Calculated properties

Si(100)-(2×1), with one F on each dimer atom, etch step (*Si)2(*SiF)SiF + HF(g) → (*Si)(*SiF)SiF2 + *SiH (HF breaking the Si-Si back bond), 1.18 nm² cell by r2SCAN+rVV10 -> interatomic Si-F distance in the activated complex (bond made by the reaction) 1.90 angstrom, interatomic Si-H distance in the activated complex (bond made by the reaction) 1.96 angstrom, F-H separation at the saddle point (bond broken in the reaction) 1.05 angstrom, Si-Si distance at the transition state, a bond that the reaction breaks 2.77 angstrom, lower bound on the imaginary-mode wavenumber of the transition state 444 cm^-1